Q: What does PBE give for Al2 Ba1 O6 Ti1 (I-42m, No. 121)?
A: The calculated smallest direct gap is 1.806 eV.

Task: estimate the GW (G0W0@LDA) result for cubic SrZrO3 (Pm-3m).
Answer: calculated smallest direct gap 5.521 eV